First-principles data

Crystal; Space group; System; Functional; Remark; Result
hexagonal tantalum disilicide; P6222; Ru impurity, Δμi ≤ 0 and vacancy E_f ≥ 0 as the only bounds on the rich limits, no limits from other compounds; PBEsol on r2SCAN geometries; not checked against measurements; "equilibrium Ea for interstitial diffusion from the ground-state site, Ta-rich 4.15 eV; equilibrium Ea for interstitial diffusion from the ground-state site, Si-rich 5.89 eV"
fluorinated β-Ga2O3 (010) surface with an F coverage of 11.6 nm⁻²; -; "ligand transfer F* + TiCl4 → Cl* + TiFCl3, which hands Cl to a top Ga atom (originally bonded to 3 F and 2 O; already with 1 Cl in place of as many F), periodic surface cell, 1.37 nm² in area"; transition-state theory on RPBE//r2SCAN+rVV10; "r2SCAN+rVV10 missed its lab check on barriers; a higher saddle may lie on the way; a lower path may exist; the surface is metastable, as it has a lower form"; "log10 r (r in s⁻¹ per free site) from the gas phase at 1 Torr, 150 °C -16.6; log10 r (r in s⁻¹ per free site) from the gas phase at 1 Torr, 250 °C -13.5; log10 r (r in s⁻¹ per free site) from the gas phase at 1 Torr, 350 °C -11.4"
amorphous multicomponent oxide with In, Ga and Zn cations in a mole ratio of 1:2:1; -; O atom (bonded to 1 In and 3 Zn at 1.88 to 2.15 Å), pristine structure from quench run 2; r2SCAN with semicore states; "such values missed their lab check; a learned potential made the glass; the sign means little, as η is near 1"; C_Q(¹⁷O) -1.75 MHz
rutile titania; P42/mnm; point defect Gd_Ti, growth conditions chosen to minimise the dopant's formation energy, chemical potentials of -8.39 eV (Gd) and -7.76 eV (Ti) referenced to the elements; r2SCAN with HSE06 band edges; "the guest's 4f shell is frozen; not checked against measurements"; "defect formation energy at the valence band maximum (q = +1) 2.64 eV; defect formation energy at the valence band maximum (q = -1) 3.69 eV; defect formation energy with EF halfway between the VBM and CBM 2.01 eV"
reaction Cu(CF3C(O)CC(CF3)O)(vtms)* → Cu(vtms)* + CF3C(O)CC(CF3)O* on Al-terminated θ-CuAl2(001); -; vtms: vinyltrimethylsilane, SiC5H12; harmonic transition-state theory on optB88-vdW//rev-vdW-DF2; the same calculation in rev-vdW-DF2 missed its lab check on barriers; "lg(k_fwd/s⁻¹) at 200 °C 3.4; lg(k_fwd/s⁻¹) at 300 °C 5.2; lg(k_fwd/s⁻¹) at 400 °C 6.5; 300 °C reverse rate constant per site at unit coverages, log10(k/s⁻¹) 1.2"
amorphous multicomponent oxide with In, Ga and Zn cations in a mole ratio of 2:1:1; -; "O atom (bonded to 2 In, 1 Ga and 1 Zn; 3.76 Å from the defect) at interstitial H (charge -1; as H on metal; nearest metals Ga at 1.6 Å, In at 2.1 Å, Ga at 2.9 Å, Ga at 3.3 Å and Ga at 3.7 Å)"; LAK on r2SCAN geometries; "such values missed their lab check; a learned potential made the glass; usually not the lowest form at this charge; includes a lasting rearrangement of the glass"; C_Q(¹⁷O) -1.92 MHz
dissociation of adsorbed CH2CCCHCHCHCO into adsorbed CH2CCCHCHCHC and O on Rh(211); -; -; harmonic transition-state theory on rev-vdW-DF2; this method missed its lab check on barriers; "lg(k_fwd/s⁻¹) at 200 °C 3.7; lg(k_fwd/s⁻¹) at 300 °C 5.2; lg(k_fwd/s⁻¹) at 400 °C 6.3; 300 °C reverse rate constant per site at unit coverages, log10(k/s⁻¹) 1.2"
low quartz (silicon dioxide); -; point defect K_i, total magnetization (μB): 0 for q = +1, 1 for q = 0; HISS; "one charge is never the lowest (negative U); from an extrapolated curve; such values missed their lab check"; E_rel (q = 0, from the q = +1 geometry) 3.87 eV